{"compound": "FeBaF5", "space_group": "P2_12_12_1", "method": "PBE+U", "formation energy from the elements [eV/atom]": -3.4}
{"compound": "Mg3SSe2", "space_group": "I-4m2", "method": "DFT (PBEsol)", "formation energy from the elements [eV/atom]": -1.3}